Formula & Space group & Case & Method & Remark & Result \\
\hline
ordered Ga$_{0.5}$Al$_{0.5}$AsSb$_2$ & Cm, no. 8 & - & PBEsol & - & atomic volume 24 Å3/atom \\
CsLi2ScBr6 & R-3 & - & PBEsol & without LO-TO splitting & highest Γ-point phonon frequency 315 1/cm \\
Zr$_2$TiSiO$_8$ & C222, no. 21 & - & PET-OMAD-S (machine-learned potential) & - & lowest zone-center optical phonon frequency (negative if imaginary) -35.78 1/cm \\
PbGe$_3$ & I$\bar{4}$2d, no. 122 & using the SnGe$_3$ cell parameters & r²SCAN & - & mean distance to the closest neighbouring atom 2.500 Å; average distance from the Pb site to its 4 nearest neighbors 2.682 Å \\